DFT results

With r²SCAN+rVV10 with HSE06 band edges, we obtain for I4/mcm SrS2(100) on Fm-3m Na2S(111) a valence band offset (SrS2 relative to Na2S) of 1.10 eV and a conduction band offset (SrS2 relative to Na2S) of -0.108 eV. With r²SCAN+rVV10 with HSE06 band edges, we obtain for the CaBr2 (110)/hexagonal MoTe2 (0001) heterojunction a valence band offset (CaBr2 relative to MoTe2) of -3.01 eV and a conduction band offset (CaBr2 relative to MoTe2) of 1.66 eV. Calculations on I4/mcm Cr5B3(001) on Fm-3m LiBr(100) with r²SCAN+rVV10 with HSE06 band edges (remark: this method failed a lab check: a barrier's change between two metals on one substrate) yield an electron Schottky barrier of 1.61 eV and a hole Schottky barrier of 4.52 eV. With r2SCAN meta-GGA, we obtain for a film of W on Ga2AsP (110) an areal energy density of the interface of 1.74 J m-2. With r²SCAN+rVV10, we obtain for RuAl (100)/K2PtS2 (011) (remark: this method failed a lab check: work of separation) a work of separation (WoS) of 1.62 J m-2. Calculations on a film of La on InAs (100) with r²SCAN with HSE06 band edges (remark: this method failed a lab check: a barrier's change between two contacts on one III–V crystal; this method failed a lab check: a barrier's change between two nitrides or other such compounds on Si or Ge) yield an electron Schottky barrier of -0.827 eV and a hole Schottky barrier of 1.08 eV. Calculations on hexagonal C (0001)/AlInAs2 (100) [zincblende (110)], coincidence cell 2 with r²SCAN+rVV10 (remark: this method failed a lab check: work of separation) yield a work of separation (WoS) of 0.248 J m-2. With r²SCAN+rVV10 with HSE06 band edges, we obtain for the ZnGa2O4 (100)/PtAs2 (100) heterojunction a valence band offset (ZnGa2O4 relative to PtAs2) of -3.42 eV and a conduction band offset (ZnGa2O4 relative to PtAs2) of 0.288 eV. Calculations on R-3m YOF(0001) on R-3m SnSb2Te4(0001) with r²SCAN+rVV10 yield a work of separation (WoS) of 0.235 J m-2, a shortest interatomic distance across the interface of 3.18 Å and a potential step due to the interface dipole of 0.0157 eV. With HSE06 + SOC, we obtain for In0.5625Ga0.4375As/In0.75Al0.25As0.6875P0.3125 grown on InP(001) a conduction band offset (In0.75Al0.25As0.6875P0.3125 relative to In0.5625Ga0.4375As) of 0.341 eV, a valence band offset (In0.5625Ga0.4375As relative to In0.75Al0.25As0.6875P0.3125) of 0.228 eV, a calculated energy gap of In0.5625Ga0.4375As of 0.601 eV and a calculated energy gap of In0.75Al0.25As0.6875P0.3125 of 1.17 eV. Calculations on NaF (100)/Ge (100) with r²SCAN+rVV10 yield a work of separation (WoS) of 0.244 J m-2, a shortest interatomic distance across the interface of 2.01 Å and a potential step due to the interface dipole of -1.42 eV. With r²SCAN+rVV10, we obtain for P63/mmc InGaO3(10-10) on R-3m RbTmS2(0001) a work of separation (WoS) of 0.316 J m-2, a shortest interatomic distance across the interface of 3.04 Å and a potential step due to the interface dipole of 2.60 eV. Calculations on Pm-3m ThRh3(110) on Cmce P(010) with r²SCAN+rVV10 with HSE06 band edges (remark: this method failed a lab check: a barrier's change between two metals on one substrate) yield an electron Schottky barrier of 0.248 eV and a hole Schottky barrier of 0.144 eV. With r²SCAN+rVV10, we obtain for ThSe (100)/SnS (100) a shortest interatomic distance across the interface of 3.06 Å and a potential step due to the interface dipole of -0.669 eV. With r2SCAN meta-GGA, we obtain for a film of W on BeTe (110) an areal energy density of the interface of 2.22 J m-2. With r²SCAN+rVV10, we obtain for orthorhombic SrZrO3 (001)/ZnRh2O4 (110), coincidence cell 2 a work of separation (WoS) of 2.89 J m-2, a shortest interatomic distance across the interface of 1.90 Å and a potential step due to the interface dipole of -0.839 eV. With r²SCAN+rVV10, we obtain for PtSn2 (110)/cubic ZnS (110) a shortest interatomic distance across the interface of 2.59 Å and a potential step due to the interface dipole of -0.584 eV. Calculations on Cu (111)/Ca3PN (110) with r²SCAN+rVV10 with HSE06 band edges (remark: this method failed a lab check: a barrier's change between two metals on one substrate) yield an electron Schottky barrier of 1.64 eV and a hole Schottky barrier of -0.0219 eV. Calculations on strontium pyroniobate (Sr2Nb2O7) (space group Fd-3m, #227) with r2SCAN meta-GGA yield a bulk elastic modulus of 158 GPa. Calculations on TiAl (101)/BaPdS2 (110) with r²SCAN+rVV10 with HSE06 band edges (remark: this method failed a lab check: a barrier's change between two metals on one substrate) yield an electron Schottky barrier of 0.120 eV and a hole Schottky barrier of 1.08 eV. With r²SCAN+rVV10, we obtain for Ta4AlC3 (0001)/Cu (110), coincidence cell 4 a work of separation (WoS) of 3.96 J m-2, a shortest interatomic distance across the interface of 2.47 Å and a contact potential difference Φ(Ta4AlC3) − Φ(Cu) of 0.355 eV. With r2SCAN meta-GGA, we obtain for Cu3Hf on a ZrO2 substrate (remark: a learned potential made the glass; this method failed a lab check: effective work function on HfO₂) a metal gate effective work function of 3.86 eV. With r²SCAN+rVV10, we obtain for Fm-3m Ag(110) on P63/mmc MoTe2(0001), fit 2 a shortest interatomic distance across the interface of 2.76 Å and a potential step due to the interface dipole of 0.0692 eV. With r²SCAN+rVV10, we obtain for Sr2TiO4 (001)/c-BN (100) a work of separation (WoS) of 2.00 J m-2, a shortest interatomic distance across the interface of 1.39 Å and a potential step due to the interface dipole of -3.32 eV.